DFT results

α-aluminum oxide, complex formed by a zinc dopant on an aluminum site and a hafnium dopant on an aluminum site, charge +1, spin 1/2, about C1 symmetry, nucleus: O with 3 Al at 1.88 to 1.99 Å and 1 Zn at 1.95 Å, with the most spin; HSE06 (remark: HSE06, which gave the structure, may spread the hole too far); atomic p spin population ρp (PAW sphere): 0.344 electrons
w-aluminum nitride, gold dopant on an aluminum site, charge -1, spin 1/2, about C3v symmetry, nucleus: N with 3 Al at 1.86 Å and 1 Au at 2.15 Å, 2.15 Å from the atom with the most spin; HSE06; atomic p spin population ρp (PAW sphere): 0.203 electrons
monoclinic zirconium dioxide in P21/c, nickel dopant on a zirconium site, charge +1, spin 1/2, about C1 symmetry, nucleus: O with 1 Ni at 1.87 Å and 3 Zr at 2.19 to 2.32 Å, 3.8 Å from the atom with the most spin; HSE06 (remark: a lower, rearranged state exists); atomic p spin population ρp (PAW sphere): -0.010 electrons
β-gallium(III) oxide, iron dopant on a gallium site, charge -1, spin 2, on the Ga site with 6 O at a mean 2.00 Å, about Cs symmetry, nucleus: O with 2 Ga at 1.80 to 1.89 Å and 1 Fe at 2.08 Å, 2.08 Å from the atom with the most spin, mean of 2 alike; HSE06; atomic p spin population ρp (PAW sphere): 0.031 electrons
tetragonal STO in I4/mcm, technetium dopant on a titanium site, charge +2, spin 1/2, about C1 symmetry, nucleus: O with 1 Tc at 1.82 Å, 1 Ti at 2.21 Å and 2 Sr at 2.73 Å, 1.82 Å from the atom with the most spin; HSE06 (remark: some of the distortion may be the host's own); atomic p spin population ρp (PAW sphere): -0.030 electrons
sinoite (disilicon dinitride oxide), nickel dopant on a silicon site, charge -2, spin 1, about C1 symmetry, nucleus: N with 2 Si at 1.65 Å and 1 Ni at 1.95 Å, 1.95 Å from the atom with the most spin, mean of 2 alike; HSE06; atomic p spin population ρp (PAW sphere): 0.033 electrons
α-quartz silicon dioxide, complex formed by a sulfur dopant on an oxygen site and an aluminum dopant on a silicon site, charge +2, spin 1/2, about C1 symmetry, nucleus: O with 1 S at 1.58 Å and 1 Si at 1.74 Å, 1.58 Å from the atom with the most spin; HSE06; atomic p spin population ρp (PAW sphere): 0.138 electrons
ordered Hf0.5Zr0.5O2 in Pc, complex formed by a carbon dopant on an oxygen site and a carbon dopant on an oxygen site, polar orthorhombic phase, Hf and Zr in alternate (001) planes, charge -1, spin 1/2, on the O site with 2 Hf and 2 Zr at a mean 2.19 Å and the O site with 2 Hf and 2 Zr at a mean 2.19 Å, about C1 symmetry, nucleus: O with 2 Hf at 2.12 to 2.23 Å and 2 Zr at 2.17 to 2.24 Å, 2.85 Å from the atom with the most spin; HSE06 (remark: this charge is never the stable one); atomic p spin population ρp (PAW sphere): 0.006 electrons
monoclinic HfO2 in P21/c, C on O's site next to In on Hf's site, charge 0, spin 1/2, on the O site with 3 Hf at a mean 2.08 Å, about C1 symmetry, nucleus: O with 1 C at 1.45 Å and 2 Hf at 2.13 to 2.15 Å, 1.45 Å from the atom with the most spin; HSE06; atomic p spin population ρp (PAW sphere): 0.041 electrons
anatase (titania), complex formed by hydrogen at an interstitial site and an aluminum dopant on a titanium site, charge +1, spin 1/2, about Cs symmetry, nucleus: O with 3 Ti at 1.92 to 1.99 Å, 2.73 Å from the atom with the most spin, mean of 2 alike; HSE06 (remark: a lower, rearranged state exists); atomic p spin population ρp (PAW sphere): 0.030 electrons
boron nitride in F-43m, complex formed by a nitrogen monovacancy and an oxygen dopant on a nitrogen site, charge +1, spin 1/2, about Cs symmetry, nucleus: O with 3 B at 1.54 to 1.55 Å, part of the defect, 2.27 Å from the atom with the most spin; HSE06 (remark: this charge is never the stable one); atomic p spin population ρp (PAW sphere): 0.021 electrons
hafnium orthosilicate in I41/amd, complex formed by a fluorine dopant on an oxygen site and an aluminum dopant on a silicon site, charge +1, spin 1/2, about C1 symmetry, nucleus: O with 1 Si at 1.63 Å and 2 Hf at 2.13 to 2.27 Å, 2.77 Å from the atom with the most spin; HSE06; atomic p spin population ρp (PAW sphere): 0.023 electrons
MgO in Fm-3m, Na on Mg's site next to a vacancy of Mg, charge 0, spin 3/2, about Cs symmetry, nucleus: O with 6 Mg at 2.09 to 2.16 Å, 2.77 Å from the atom with the most spin; HSE06; atomic p spin population ρp (PAW sphere): 0.067 electrons
alpha-quartz GeO2 in P3121, Y on Ge's site next to interstitial H, charge +1, spin 1/2, about C1 symmetry, nucleus: O with 1 Ge at 1.70 Å and 1 Y at 2.06 Å, 3.0 Å from the atom with the most spin; HSE06 (remark: a lower, rearranged state exists); atomic p spin population ρp (PAW sphere): 0.015 electrons
wurtzite gallium(III) nitride, complex formed by interstitial gallium and a cadmium dopant on a gallium site, charge +1, spin 1/2, about Cs symmetry, nucleus: N with 3 Ga at 1.90 to 1.92 Å and 1 Cd at 2.21 Å, 2.73 Å from the atom with the most spin, mean of 2 alike; HSE06 (remark: this charge is never the stable one); atomic p spin population ρp (PAW sphere): 0.069 electrons
cubic indium(III) oxide, complex formed by an indium monovacancy and a hafnium dopant on an indium site, charge -1, spin 1/2, on the In site with 6 O at a mean 2.18 Å and the In site with 6 O at a mean 2.19 Å, about C1 symmetry, nucleus: O with 3 In at 2.16 to 2.30 Å, with the most spin; HSE06 (remark: this charge is never the stable one); atomic p spin population ρp (PAW sphere): 0.704 electrons